Computed values

| Formula | Symmetry | System | Functional | Remark | Result |
|---|---|---|---|---|---|
| amorphous mixed oxide of indium, gallium and zinc in the atomic proportions 3:2:1 | - | random O atom, defect-free | r2SCAN with a full core hole | such values missed their lab check; a learned potential made the glass | onset of the O K-edge absorption (where the cross-section reaches 0.25 Mb, with 1 eV broadening, calibrated to ZnO's measured peak, mean over the 4 sites where it's bonded to 2 In, 1 Ga and 1 Zn) 532.12 eV; onset of the O K-edge absorption (where the cross-section reaches 0.25 Mb, with 1 eV broadening, calibrated to ZnO's measured peak, mean over the 3 sites where it's bonded to 2 In and 1 Zn) 531.14 eV; onset of the O K-edge absorption (where the cross-section reaches 0.25 Mb, with 1 eV broadening, calibrated to ZnO's measured peak, mean over the 7 sites where it's bonded to 3 In and 1 Ga) 531.93 eV; onset of the O K-edge absorption (where the cross-section reaches 0.25 Mb, with 1 eV broadening, calibrated to ZnO's measured peak, mean over the 5 sites where it's bonded to 3 In and 1 Zn) 531.66 eV; onset of the O K-edge absorption (where the cross-section reaches 0.25 Mb, with 1 eV broadening, calibrated to ZnO's measured peak, mean over the 5 sites where it's bonded to 4 In) 531.67 eV; onset of the O K-edge absorption (where the cross-section reaches 0.25 Mb, with 1 eV broadening, calibrated to ZnO's measured peak, mean over the 3 sites where it's bonded to 1 In and 2 Ga) 531.98 eV |
| Ta | Im-3m | random substitution of tantalum by nickel, 12.0 per 100 lattice sites | r2SCAN on PBEsol geometries | - | rough share of the projected density of states at the Fermi level (on Ta) 89 %; rough share of the projected density of states at the Fermi level (on Ni) 11 % |
| NiSi (nickel silicide) | Pnma | single additional Au atom, having taken the site of one Ni, which it pushed off | r2SCAN meta-GGA | - | Bader charge of Au -0.91 e; magnetic moment of Au 0 μB; relaxation volume 22.2 Å³; shortest Au-Si distance 2.40 Å; shortest Au-Ni distance 2.54 Å |
| SiO2(101) (α-cristobalite, 4.9 single silanols/nm²) | - | reaction O-Nb(OEt)4* + H2O → O-Nb(OH)(OEt)3* + EtOH (co-reactant's ligand exchange; following O-H* + Nb(OEt)5 → O-Nb(OEt)4* + EtOH; the grafted Nb is bonded to one O and one OH of the surface), 1.63 nm² cell | HSE06-D3(BJ)//r2SCAN+rVV10 | - | lowest unoccupied level of the slab (after the step, with any gaseous product gone, relative to vacuum) -2.06 eV |
| baddeleyite-type HfO2 | - | Mg_{Hf}-Cu_{i} associate, charge 0, spin 1/2, about C1 symmetry, nucleus: Cu with 4 O at 1.90 to 1.95 Å, 1 Mg at 2.46 Å and 1 Hf at 2.65 Å, part of the defect and with the most spin | PBEsol on HSE06 geometries | not checked against measurements | quadrupole coupling eQVzz/h of ⁶³Cu 17.6 MHz |
| ordered In0.5Al0.5P | P-4m2 | Sn_{P} | DD-RSH-CAM | a charge may not be stable; this method missed its lab check | highest stable charge 2 e |
| S substituting for Al at the coincidence interface of IrAl(110) with O-terminated α-quartz SiO2(0001) | - | substituting on the most compressed Al site, one solute atom per 1.27 nm², matched at 10:6 surface cells, rotated by 0°, SiO2 strained by 1.4% and -0.6% | r2SCAN meta-GGA | not checked against measurements; an idealized interface, with no sites tried inside the SiO2; the partner has distorted; the host has moments that may be an artifact | segregation energy from a substitutional site in bulk IrAl (negative if bound) -0.92 eV |
| β-Si3N4(0001) with surface densities of 6.0 nm⁻² for NH2 and 6.0 nm⁻² for NH | - | gain peak (mostly the bend of NH bonded to two Si; the lower in wavenumber of 2 such) in the infrared difference spectrum (after less before, reacting groups only, field normal to the surface, 20 cm-1 line width) of the step Ru(dmbd)(CO)3 → Ru(dmbd)(CO)2* + CO (dmbd = 2,3-dimethylbutadiene), 1.5 nm² cell | r2SCAN+rVV10 | such values missed their lab check in r2SCAN+rVV10; the product may have lower forms | harmonic wavenumber 1156 cm-1 |
| the reaction HCOOH* → CHOH* + O* on Mo(321) precovered with 9.0 CO per nm² | - | 1.11 nm² cell | RPBE//rev-vdW-DF2 | the surface itself rearranges; the layer has a lower arrangement that the search missed; the barrier may be too high, as the path starts above the reactants' lowest state; the layer rearranges into a higher form than its reference, and a lower one may exist; the search may have missed a lower arrangement of the layer | activation barrier from the adsorbed reactant 0.29 eV |
| amorphous mixed oxide of indium, gallium and zinc in the atomic proportions 2:3:1 | - | Ga atom (bonded to 4 O; to 5 O without the defect; 3.00 Å from the defect) at interstitial H (charge -1; as H on metal; nearest metals Ga at 1.7 Å, In at 1.9 Å, Ga at 2.8 Å, Ga at 3.0 Å and Ga at 3.0 Å) | r2SCAN meta-GGA | such values missed their lab check; a learned potential made the glass; usually not the lowest form at this charge | quadrupole coupling C_Q of ⁷¹Ga 31.4 MHz; field-gradient asymmetry η 0.36 |
| amorphous GeSe | - | reaction Ge-Ge + CH3OH → Ge-OCH3 + H-Ge of one molecule with one Ge-Ge bond, at one 2.47 Å bond picked as typical, with the attacked Ge bonded to 2 Se and 2 Ge, and the leaving Ge to 2 Se and 2 Ge at angles of 91°, 102° and 151° to the bond | r2SCAN+rVV10 | this method missed its lab check on reaction energies; a learned potential made the glass; other bonds change too | free energy of reaction (each gas at 1 bar, 25 °C) 2.07 eV; free energy of reaction (each gas at 1 bar, 400 °C) 2.73 eV; free energy of reaction (each gas at 1 bar, 900 °C) 3.54 eV |
| bare hexagonal La2O3(0001) | - | I atom (in H2ISi; bonded to Si, and to La of the surface) of reacted SiH2I2 (split into H2ISi (on La and O) and I (on La)), coverage 0.83 per nm² | r2SCAN+rVV10 | other products may be lower | bond length I-Si 2.47 Å; bond length I-La (to the surface) 3.66 Å; height above the adsorbate-free surface's top heavy atom 3.1 Å |
| GaN(10-10) whose top Ga and N atoms carry one NH2 and one H respectively, after Br has displaced 2.0 NH2 per nm² | - | 0.99 nm² cell | RPBE//r2SCAN+rVV10 | - | shift of the vacuum level from the unmodified surface (against the potential deep in the slab) 0.83 eV |
| NH3 + O → NH2 + OH reaction with all species adsorbed on Ir(100) | - | - | rev-vdW-DF2 | this method missed its lab check; a lower minimum lies just before the saddle | activation barrier from the separately adsorbed reactants 0.52 eV |
| reconstructed a-InGaZnO4 surface with OH, further modified with 5.2 HF per nm² | - | recoil ejection of Zn(OH2) from the surface, kick along the outward normal to the group Zn(OH2) as a whole, which has 2 Zn-O and 2 Zn-F bonds to the surface and whose Zn lies 2.09 Å below the highest atom, 1.16 nm² cell at 0 K | r2SCAN molecular dynamics | not checked against measurements; may be off, as the trajectory didn't conserve energy well; a learned potential made the glass; the threshold for a recoil of one of its atoms alone could be quite different | threshold recoil energy (at which the Zn leaves as ZnF(OH2)) 14.1 eV |
| MoSi2 (molybdenum silicide) | I4/mmm | suspended (110)-oriented film, 2.94 nm in thickness,, 13 atomic layers, with 5.6 H atoms/nm² adsorbed in an ordered layer on the top face, 300 K, current along [1-1-1] | r2SCAN meta-GGA | not checked against measurements | ballistic conductance per width (Fermi level shifted by -0.2 eV) 8.47 G₀/nm; ballistic conductance per width (Fermi level shifted by -0.1 eV) 7.59 G₀/nm; ballistic conductance per width (Fermi level shifted by +0.1 eV) 7.95 G₀/nm; ballistic conductance per width (Fermi level shifted by +0.2 eV) 7.79 G₀/nm |
| single-layer SnS-type Pb2SeTe with upper Pb/Se and lower Pb/Te atoms | - | uniform polarization reversal at fixed lattice | HSE06 on r2SCAN+rVV10 geometries | not checked against measurements; not at this method's own saddle | switching barrier 6.34 meV per 4-atom cell |
| polar orthorhombic (Pca21) HfO2 with Sn on 6.25% of the cation sites | - | (111) film at 0% biaxial strain, one quasi-random Hf30Sn2O64 cell, uniform polarization reversal through the tetragonal structure | r2SCAN+rVV10 | not checked against measurements | switching barrier 82.5 meV per formula unit; energy of the reversed state relative to the start, with the dopants left in place 0.6 meV per formula unit; spontaneous polarization (half the charge switched along c) 52.5 μC/cm²; spontaneous polarization (normal to the film) 30.6 μC/cm² |
| Ti2AlN (titanium aluminum nitride) | P63/mmc | MAX-phase structure, in tension along [10-10], other stresses relaxed | r2SCAN meta-GGA | - | stiffness of the softest long-wavelength acoustic wave (at 17.5% tensile strain) 18.0 GPa |
| cleavage of CF3CHCHC(CF3)O* into CF3CCHC(CF3)O* and H* on the Al/Cu-terminated (101) surface of θ-phase CuAl2 | - | - | harmonic transition-state theory on r2SCAN+rVV10//rev-vdW-DF2 | the same calculation in rev-vdW-DF2 missed its lab check on barriers; the surface itself rearranges | log10 of the forward rate constant in s⁻¹ (200 °C) -0.4; log10 of the forward rate constant in s⁻¹ (300 °C) 2.0; log10 of the forward rate constant in s⁻¹ (400 °C) 3.7 |
| insertion channel of the gas-phase GeH2 + B(CH3)3 reaction leading to CH3B(CH3)GeH2CH3 | - | - | ωB97X-D3(BJ) | - | reaction entropy at 298 K and 1 bar -140.0 J/(mol K); zero-point contribution to the reaction enthalpy 13.5 kJ/mol |
| amorphous ternary oxide containing gallium and zinc in a mole ratio of 2 to 1 | - | O atom (bonded to 3 Ga at 1.81 to 2.07 Å), defect-free, quenched sample 8 | r2SCAN meta-GGA | such values missed their lab check; a learned potential made the glass; the sign means little, as η is near 1 | quadrupole coupling C_Q of ¹⁷O -5.44 MHz; field-gradient asymmetry η 0.98 |
| hydroxylated wurtzite ZnO(0001), with 5.6 bridging OH per nm² | - | surface O atom (bonded to 2 H and Zn; donating 2 H bonds to F; 0.6 Å above the adsorbate-free surface's top heavy atom) beside reacted NF3 (split into NO (with O from the slab, on O) and 3 × F (on Zn)), coverage 0.92 per nm² | r2SCAN ΔSCF on r2SCAN+rVV10 geometries | its lab check passed, but had no case like this; the slab has an unscreened polarization field; other products may be lower | final-state (screening) part of the O 1s shift (relative to the substrate's own line) 2.01 eV |
| bond scission SiHCl3* → SiHCl2* + Cl* on Ru/Si-terminated CsCl-structure RuSi(110) bearing 2.1 coadsorbed trimethylenemethane per nm² | - | 0.97 nm² cell, tmm: trimethylenemethane | harmonic transition-state theory on optB88-vdW//rev-vdW-DF2 | the same calculation in rev-vdW-DF2 missed its lab check on clean surfaces' barriers; it may split as it lands | log10 of the forward rate constant in s⁻¹ (200 °C) 4.4; log10 of the forward rate constant in s⁻¹ (300 °C) 5.7; log10 of the forward rate constant in s⁻¹ (400 °C) 6.6 |
| bimolecular gas-phase exchange NbHF4 + BH3 → NbH2F3 + BH2F | - | - | ωB97X-D3(BJ) | - | Nb-F distance (reacting bond in the first reactant) 1.86 Å; Nb-F Mayer bond order (reacting bond in the first reactant) 0.95; Hirshfeld charge on the Nb in the first reactant 1.05 e; B-H distance (reacting bond in the second reactant) 1.20 Å; B-H Mayer bond order (reacting bond in the second reactant) 0.98; Hirshfeld charge on the B in the second reactant 0.18 e |
| Mg3CdTe4 | P-43m | As on Cd's site, an ordered alloy | DD-RSH-CAM | - | distance from the As atom to its nearest neighbour, Te (charge +1) 2.75 Å; displacement of the As atom from the lattice site (charge +1) 0.01 Å; distance from the As atom to its nearest neighbour, Te (charge 0) 2.77 Å; displacement of the As atom from the lattice site (charge 0) 0.65 Å; distance from the As atom to its nearest neighbour, Te (charge -1) 2.79 Å; displacement of the As atom from the lattice site (charge -1) 1.14 Å |
| amorphous mixed oxide of indium, gallium and zinc in the atomic proportions 1:3:6 | - | Ga atom (with a share of the trapped electrons; neighbours O at 1.86, 1.90 and 1.98 Å; nearest metal Ga at 2.43 Å; 1.47 Å from the defect) at an O vacancy (charge 0; the missing O was bonded to 2 Ga and 1 Zn; nearest metals Ga at 1.5 Å, Ga at 1.6 Å, Zn at 2.4 Å, Ga at 3.3 Å and Zn at 3.5 Å) | r2SCAN meta-GGA | not checked against measurements; a learned potential made the glass; with the core hole its sign may differ | initial-state Ga 1s binding-energy shift (relative to its element's mean in the defect-free film) 0.32 eV; initial-state Ga 1s binding-energy shift (relative to the same atom without the defect) 0.25 eV |
| amorphous Ga-Zn oxide (Ga:Zn = 1:2) | - | 11 non-hydroxyl O atoms (those within 4 Å of the defect) at interstitial H (charge +1; as a hydroxyl; nearest metals Ga at 2.2 Å, Ga at 2.4 Å, Zn at 2.5 Å, Zn at 2.7 Å and Zn at 2.9 Å) | r2SCAN meta-GGA | not checked against measurements; a learned potential made the glass; without the cell's charged background, about 0.2 eV higher per unit of positive charge | mean initial-state O 1s binding-energy shift (relative to the same atoms without the defect) 0.20 eV |
| monoclinic Ga2O3 | - | Ca_{Ga}, charge 0, spin 1/2, on the Ga site with 6 O at a mean 2.00 Å, about C1 symmetry, nucleus: Ca with 6 O at 2.14 to 2.32 Å, part of the defect, 2.32 Å from the atom with the most spin | PBEsol on HSE06 geometries | the isotropic part lacks core polarization | isotropic ⁴³Ca hyperfine coupling a 1.89 MHz; axial ⁴³Ca hyperfine coupling b (A∥ = a + 2b) -0.15 MHz |
| SiMe3(NMe2) adsorbed on bare diamond(100), with symmetric dimers (2×1) | - | coverage 0.99 per nm², intact | rev-vdW-DF2//r2SCAN+rVV10 | the same calculation in r2SCAN+rVV10 missed its lab check; at best metastable, as a reacted form is lower in r2SCAN+rVV10 | adsorption energy (negative if bound) -0.57 eV |
| cubic O3Y2 | - | Ge_{Y}-Hf_{Y} associate, in its lowest form at each charge | r2SCAN meta-GGA | not checked against measurements | relaxation volume (charge 0) -4.3 Å³; slope of the formation energy with tensile biaxial strain in the (001) plane (charge 0, minimum over orientations) -20 meV/%; slope of the formation energy with tensile biaxial strain in the (001) plane (charge 0, maximum over orientations) 82 meV/%; slope of the formation energy with tensile strain under uniaxial stress along [110] (charge 0, minimum over orientations) -19 meV/%; slope of the formation energy with tensile strain under uniaxial stress along [110] (charge 0, maximum over orientations) 68 meV/% |
| oxygen vacancy in amorphous mixed In–Ta oxide, metal ratio In:Ta = 5:1 | - | mean over 4 sites with 2 In + 1 Ta around the O site, Fermi level at the conduction band minimum, against ½O2 | HSE06 hybrid DFT | a learned potential made the glass; not checked against measurements; single trapped electrons weren't searched, and may be lower in hybrids; some of its traps are shallow in r2SCAN, and may ionise in a larger cell; at some sites another trap is over 1 eV lower | formation energy (charge 0) 3.75 eV |